Ta4W3 (Fmmm) / r²SCAN / electronic DOS in a window of about ±0.4 eV centered on the Fermi energy: 0.798 states/eV per atom
Y2SbTe (P4/mmm, tetragonal), bismuth substituting for antimony (Bi_Sb), 1 in 8 / HSE (remark: doubtful) / electronic DOS in a window of about ±0.4 eV centered on the Fermi energy: 0.307 states/eV per atom
LaRu4B4 (P42/n, tetragonal), cerium substituting for lanthanum (Ce_La), 1 in 4 / optB88-vdW / electronic DOS in a window of about ±0.4 eV centered on the Fermi energy: 0.607 states/eV per atom
BaSr4Ca4 (I4/mmm, tetragonal), neutral barium antisite on the calcium site (Ba_Ca), 27-atom cell / HSE / electronic DOS in a window of about ±0.4 eV centered on the Fermi energy: 1.002 states/eV per atom
DyPtGa (Pnma, orthorhombic) / r2SCAN+SOC / electronic DOS in a window of about ±0.4 eV centered on the Fermi energy: 0.852 states/eV per atom / maximum atom-resolved spin moment: 4.628 Bohr magnetons / magnitude of the largest atomic orbital magnetic moment: 0.822 Bohr magnetons
inverse perovskite Sm3InN, oxygen substituting for nitrogen (O_N), 1 in 8 / GGA-PBEsol / electronic DOS in a window of about ±0.4 eV centered on the Fermi energy: 4.154 states/eV per atom / spin polarization ratio near the Fermi energy: 83.76 % / M_tot per cell: 137.7 Bohr magnetons / maximum atom-resolved spin moment: 5.382 Bohr magnetons
La3Au8Al3 (P-1, triclinic), neutral gold-site vacancy (V_Au) (site 3 of 4), 28-atom cell / SOGGA / electronic DOS in a window of about ±0.4 eV centered on the Fermi energy: 0.557 states/eV per atom
Mn6Co5Pt (Immm, orthorhombic) / r²SCAN / electronic DOS in a window of about ±0.4 eV centered on the Fermi energy: 0.728 states/eV per atom / spin polarization ratio near the Fermi energy: 61.79 % / maximum atom-resolved spin moment: 3.280 Bohr magnetons